Formula, Space group, System, Functional, Remark, Result
Li₂ScMnS₄, "P2/m, no. 10", "cadmium substituting for scandium (Cd_{Sc}), 1 in 4", r2SCAN+rVV10, -, DOS near EF (about ±0.4 eV) 0.189 states/eV per atom; spin polarization near the Fermi level 96.56 %; total spin moment ms of the cell 15 μB; largest local magnetic moment (spin contribution) 3.775 μB
YPdZn₄, "F-43m, no. 216", "hafnium substituting for yttrium (Hf_{Y}), 1 in 4", GGA-PBEsol, "doubtful: the cells may differ in a second way, such as a distortion that only some of them made, so their differences needn't come from the stated change", DOS near EF (about ±0.4 eV) 0.581 states/eV per atom